When tetragonal ZrFeBC in P4/nmm, #129 is calculated with DFT (r2SCAN), the mean imaginary part of the interband dielectric function from 800 to 2500 nm is 41.

We ran DFT (r2SCAN) on tetragonal U2SnN2 in I4/mmm, #139 and found that its mean imaginary part of the interband dielectric function from 800 to 2500 nm is 15.